First-principles data

1. ZrSnS4 (Imma), neutral H interstitial, 24-atom cell, from the pure elements: MACE-MPA-0 (machine-learned potential) ΔEf -0.29 eV
2. hexagonal WMoS2Se2 (P-6m2), neutral point defect Se(Mo), 24 atoms per supercell, pure elements as reference: LDA (remark: doubtful: it includes the strain energy of another functional's geometry) ΔEf 5.42 eV
3. monoclinic In2GaN3 (C2/m), neutral point defect v(In), +2.25% biaxial strain in the (10-10) plane (cubic {211}), 24-atom supercell, referenced to the pure elements: PBE (remark: doubtful: it includes the strain energy of another functional's geometry) ΔEf 4.20 eV
4. wurtzite AlN (P63mc), neutral point defect Li(i), 48 atoms per supercell, pure elements as reference: PBEsol+D3(BJ) (remark: doubtful: it includes the strain energy of another functional's geometry) ΔEf 3.56 eV
5. tetragonal In4Sb2AsP (P-42m), neutral point defect P(Sb), 32 atoms per supercell, pure elements as reference: LDA (remark: doubtful: it includes the strain energy of another functional's geometry) ΔEf 0.16 eV
6. rhombohedral ScIn3O6 (R3), neutral point defect Sc(i), 30 atoms per supercell, pure elements as reference: PET-OMat-S (machine-learned potential) ΔEf -0.27 eV
7. tetragonal HfTiSi2O8 (I-4m2), neutral point defect Hf(Si) (site 2 of 2), 36 atoms per supercell, pure elements as reference: SevenNet-0 (machine-learned potential) ΔEf 1.10 eV
8. orthorhombic Ba2In2O5 (Ima2), neutral point defect v(In) (6-fold site), 36 atoms per supercell, pure elements as reference: SevenNet-l3i5 (machine-learned potential) ΔEf 6.40 eV
9. tetragonal RuNiAl3 (I4mm), neutral point defect v(Ru), 25 atoms per supercell, pure elements as reference: MACE-MPA-0 (machine-learned potential) ΔEf 2.04 eV
10. 2H-TaS2 (P63/mmc), neutral point defect v(S), 24-atom cell, S-rich growth conditions: PBEsol (remark: doubtful: it includes the strain energy of another functional's geometry) ΔEf 2.86 eV
11. zinc-blende GaAs, neutral point defect v(Ga), 32-atom cell, Ga-rich growth conditions: LDA (remark: doubtful: it includes the strain energy of another functional's geometry) ΔEf 3.69 eV
12. WMo3S6Se2 (P-6m2), neutral Mo vacancy (site 1 of 2), 36-atom cell, from the pure elements: PBE (remark: doubtful: it includes the strain energy of another functional's geometry) ΔEf 6.51 eV
13. orthorhombic TaWMoP3 (Amm2), neutral point defect v(P) (next to 4 Ta and 2 W), 30 atoms per supercell, pure elements as reference: PBEsol ΔEf 3.68 eV
14. Sr2Co2O5 (P4/mmm), neutral O vacancy (next to 2 Co), 36-atom cell, from the pure elements: PBE ΔEf 2.29 eV
15. tetragonal WGeSi (I4mm), neutral point defect v(W), 27 atoms per supercell, pure elements as reference: PBEsol ΔEf 2.38 eV
16. hexagonal ordered W0.75Mo0.25Se2 (P-6m2), neutral point defect Se(W) (site 2 of 2), 36 atoms per supercell, pure elements as reference: r2SCAN+rVV10 (remark: doubtful: it includes the strain energy of another functional's geometry) ΔEf 5.01 eV
17. hexagonal Na2CuTiS4 (P-6m2), neutral point defect v(Cu), 32 atoms per supercell, pure elements as reference: PW91 (remark: doubtful: it includes the strain energy of another functional's geometry) ΔEf 0.78 eV
18. trigonal VSe2 (P-3m1), neutral point defect Cu(i), 24-atom cell, Se-rich growth conditions: PBE+D3(BJ) ΔEf 0.48 eV
19. Na2Sb4O11 (R-3c), neutral O vacancy (site 3 of 3), 34-atom cell, from the pure elements: r²SCAN ΔEf 3.68 eV
20. SiGe (R3m), neutral Ge-on-Si antisite (next to 1 Ge and 3 Si), under +2.4% of biaxial strain in the (0001) plane ({111} on the underlying cubic axes), 32-atom cell, Si-rich: PBEsol ΔEf -0.10 eV
21. schreibersite (Fe3P), neutral point defect Fe(P), 32-atom cell, Fe-rich growth conditions: PBEsol ΔEf 1.43 eV
22. Si4Ge3C (P-43m), neutral Si-on-C antisite, 32-atom cell, from the pure elements: PW91 (remark: doubtful: it includes the strain energy of another functional's geometry) ΔEf -1.70 eV
23. ZrW2 (Fd-3m), neutral Zr-on-W antisite, 24-atom cell, W-rich: MACE-MPA-0 (machine-learned potential) ΔEf 1.70 eV
24. monoclinic ordered Ge0.25Sn0.75O2 (P2/m), neutral point defect Sn(Ge), 48 atoms per supercell, pure elements as reference: MACE-MPA-0+D3(BJ) (machine-learned potential) ΔEf -0.44 eV
25. hexagonal close-packed Y, neutral point defect Y(i), 36 atoms per supercell, pure elements as reference: SevenNet-0 (machine-learned potential) ΔEf 2.96 eV
26. orthorhombic ordered AlSe0.5S0.5 (Pmn21), neutral point defect Se(S), 32 atoms per supercell, pure elements as reference: PBE ΔEf 0.42 eV
27. ZB InP, neutral point defect v(P), 32-atom cell, P-rich growth conditions: PET-OMat-S (machine-learned potential) ΔEf 2.17 eV
28. α-Hf, neutral point defect B(i), 36 atoms per supercell, pure elements as reference: r²SCAN (remark: doubtful: it includes the strain energy of another functional's geometry) ΔEf -0.70 eV
29. rhombohedral ordered AlP0.5As0.5 (R3m), neutral point defect v(Al) (next to 1 As and 3 P), 28 atoms per supercell, pure elements as reference: LDA (remark: doubtful: it includes the strain energy of another functional's geometry) ΔEf 5.19 eV
30. orthorhombic BN (Cmc21), neutral point defect v(B), -3% biaxial (10-10) strain, 32-atom supercell, N-rich conditions: PBE (remark: doubtful: it includes the strain energy of another functional's geometry) ΔEf 5.31 eV
31. hexagonal HfS2 (P63mc), neutral point defect S(i), 24-atom cell, Hf-rich growth conditions: PET-OMat-S (machine-learned potential) (remark: doubtful: it includes the strain energy of another functional's geometry) ΔEf 3.94 eV
32. hexagonal ScZnSi (P-6m2), neutral point defect H(i), 36 atoms per supercell, pure elements as reference: PBE ΔEf -0.04 eV